Computed values

* reaction Ti(C6H6)2(g) + 2 SiH3N(CH3)2(g) → TiSi2(s) + C6H6(g) + 2 CH3NCH2(g) + 3 C2H2(g) + 4 H2(g): ωB97M(2) with measured sublimation enthalpies and rev-vdW-DF2's formation energy of the solid (remark: the same calculation in ωB97M-V missed its lab check) enthalpy of reaction at 298 K 7.18 eV
* reaction Mo(PF3)6(g) + 2/3 O3(g) → Mo(s) + 2 POF3(g) + 4 PF3(g): ωB97M-V with measured sublimation enthalpies (remark: this method missed its lab check) enthalpy of reaction at 298 K -4.81 eV
* reaction MoI4(g) + 8 SiH3Cl(g) → MoSi2(s) + 4 SiCl2(g) + 2 SiI2(g) + 12 H2(g): ωB97M-V with measured sublimation enthalpies and rev-vdW-DF2's formation energy of the solid (remark: this method missed its lab check) enthalpy of reaction at 298 K 3.75 eV
* reaction 1/2 Co2(CO)8(g) + 4 N2O(g) → Co(s) + 4 CO2(g) + 4 N2(g): ωB97M(2) with measured sublimation enthalpies (remark: the same calculation in ωB97M-V missed its lab check) enthalpy of reaction at 298 K -10.95 eV
* reaction Ru(acac)2(CO)2(g) + 1/2 Si2H6(g) → Ru(s) + SiH3OC(CH3)(CHC(CH3)(O))(g) + 7/2 CHCOH(g) + 1/4 O2(g), acac: acetylacetonate: CCSD(T) with measured sublimation enthalpies enthalpy of reaction at 298 K 10.46 eV
* reaction Ni(EtCp)2(g) + 2 CH3OH(g) → Ni(s) + 2 HCHO(g) + 7 C2H2(g) + 4 H2(g): ωB97M(2) with measured sublimation enthalpies (remark: the same calculation in ωB97M-V missed its lab check) enthalpy of reaction at 298 K 17.64 eV
* reaction Cu(acac)2(g) + 15 H2O2(g) → Cu(s) + 2 CH2CO(g) + 6 CO2(g) + 20 H2O(g), acac: acetylacetonate: ωB97M(2) with measured sublimation enthalpies (remark: the same calculation in ωB97M-V missed its lab check) enthalpy of reaction at 298 K -47.51 eV
* reaction WOF4(g) + 2/3 CH3CH2OH(g) → W(s) + 1/3 CO2(g) + CO(g) + 4 HF(g): ωB97M-V with measured sublimation enthalpies (remark: this method missed its lab check) enthalpy of reaction at 298 K 2.95 eV
* reaction IrCp(CO)2(g) → Ir(s) + 5/2 C2H2(g) + 2 CO(g): CCSD(T) with measured sublimation enthalpies enthalpy of reaction at 298 K 5.51 eV
* reaction Pt(CH2CHCH2)2(g) + 2 CH3CH2I(g) + H2(g) → Pt(s) + 5 C2H4(g) + 2 HI(g): ωB97M(2) with measured sublimation enthalpies (remark: the same calculation in ωB97M-V missed its lab check) enthalpy of reaction at 298 K 1.39 eV
* the reaction 1/2 [ScBr3]2(g) + 15/2 SiH2I2(g) → ScSi(s) + 5 SiHI3(g) + 3/2 SiBr2(g) + 5 H2(g): ωB97M(2) with measured sublimation enthalpies and rev-vdW-DF2's formation energy of the solid (remark: the same calculation in ωB97M-V missed its lab check) enthalpy of reaction at 298 K 3.29 eV
* reaction Rh(hfac)(CO)2(g) + 3 O3(g) + 9/2 H2(g) → Rh(s) + CF3CHO(g) + CO2(g) + 3 CO(g) + 3 O2(g) + CH4(g) + H2O(g) + 3 HF(g), hfac: hexafluoroacetylacetonate: CCSD(T) with measured sublimation enthalpies enthalpy of reaction at 298 K -12.70 eV